Simulation summary

Formula	Space group	System	Method	Result
1T-silicon ditelluride	P-3m1	ε_biax = -1.2% in the (0001) plane	M06-SX	theoretical energy band gap 0.00 eV
orthorhombic Y4Se3O4	Amm2	-	PBEsol	formation energy per atom -2.91 eV per atom